Calculated properties

compound  symmetry  case  functional  remark  result
inverse perovskite Ti3InC(100) surface  -  -  RPBE  -  E_ads(H) from RPBE -0.68 eV; adsorption energy of OH calculated with the RPBE functional -1.782 eV; RPBE adsorption energy difference ΔE_H − ΔE_OH 1.10 eV
CeMnGe  P4/nmm  (001) surface  RPBE  -  E_ads(H) from RPBE -0.36 eV; E_ads(N) from RPBE -0.70 eV; hydrogen adsorption energy minus nitrogen adsorption energy calculated with the RPBE functional 0.34 eV
SrCu2GeS4(001) surface  I-42m  -  RPBE  relaxed again to a c axis 9% longer than its try's  E_ads(H) from RPBE 0.86 eV
hafnium titanium selenide HfTi4Se10  P-3m1  (0001) face  RPBE  -  E_ads(H) from RPBE 0.74 eV
Fe-Ga-Al compound Fe6Ga2Al  C2/m  (001) face, slab: large  RPBE  -  E_ads(H) from RPBE -0.19 eV; adsorption energy of CH3 calculated with the RPBE functional 0.82 eV; RPBE adsorption energy difference ΔE_H − ΔE_CH3 -1.01 eV
Cs-Cd-Sn compound CsCd3Sn2  C2/m  (001) face  RPBE  relaxed again to a volume 10% larger than its try's  E_ads(H) from RPBE 0.21 eV; adsorption energy of OH calculated with the RPBE functional -0.13 eV; RPBE adsorption energy difference ΔE_H − ΔE_OH 0.33 eV
Sc3PTe3  P21/m  (001) surface  RPBE  -  E_ads(H) from RPBE 0.54 eV; adsorption energy of OH calculated with the RPBE functional -0.02 eV; RPBE adsorption energy difference ΔE_H − ΔE_OH 0.55 eV
palladium boride Pd13B2  P-1  -  RPBE  -  E_ads(H) from RPBE -0.36 eV; adsorption energy of OH calculated with the RPBE functional -0.35 eV
VSbO4  I41md  (100) surface  RPBE  -  E_ads(H) from RPBE -0.53 eV
cobalt oxide Co5O8  F-43m  (100) face  RPBE  -  E_ads(H) from RPBE -0.94 eV; adsorption energy of OOH calculated with the RPBE functional 3.786 eV; RPBE adsorption energy difference ΔE_H − ΔE_OOH -4.73 eV
zinc-blende AlP(110) surface  -  -  RPBE  -  E_ads(H) from RPBE 0.70 eV
Fe-Co compound Fe5Co2  R-3m  (11-20) face  RPBE  -  E_ads(H) from RPBE -0.50 eV
Y2Au2In  P4/mbm  (201) surface  RPBE  -  E_ads(H) from RPBE -0.351 eV; adsorption energy of CO calculated with the RPBE functional -0.90 eV; RPBE adsorption energy difference ΔE_H − ΔE_CO 0.55 eV
α-WB(110) surface  -  slab: large  RPBE  -  E_ads(H) from RPBE -0.12 eV; adsorption energy of OH calculated with the RPBE functional -0.472 eV; RPBE adsorption energy difference ΔE_H − ΔE_OH 0.35 eV
Sr-Ca-Ag compound SrCaAg2  Pmma  (001) face  RPBE  -  E_ads(H) from RPBE -0.16 eV; adsorption energy of CO calculated with the RPBE functional -0.42 eV; RPBE adsorption energy difference ΔE_H − ΔE_CO 0.26 eV
Hf3BN2  Immm  -  RPBE  -  E_ads(H) from RPBE -0.37 eV; E_ads(N) from RPBE -0.92 eV; hydrogen adsorption energy minus nitrogen adsorption energy calculated with the RPBE functional 0.55 eV